Simulation summary

Q: What does rev-vdW-DF2 give for Hf(CH3)(NH2)Cp2 adsorbed on Hf/N-terminated HfN(100)?
A: The nearest surface N distance from adsorbate Hf is 2.25 Å, the shortest Hf(adsorbate)–Hf(surface) bond length is 3.19 Å, the nearest surface Hf distance from adsorbate C is 2.38 Å, the nearest surface Hf distance from adsorbate H is 2.31 Å, the nearest surface Hf distance from adsorbate N is 2.24 Å and the maximum Hf-C bond length within the adsorbate is 2.83 Å.